1. intermetallic CuAl2 [I4/mcm], free-standing 0.96 nm diameter [001] nanowire, 24 atoms per unit cell, composition Al16Cu8, T = 300 K, transport along the wire axis, projected onto atomic spheres: r2SCAN meta-GGA (remark: partly reconstructed from the ideal cut; very sensitive to the Fermi level) ballistic conductance fraction at undercoordinated sites 77.0 %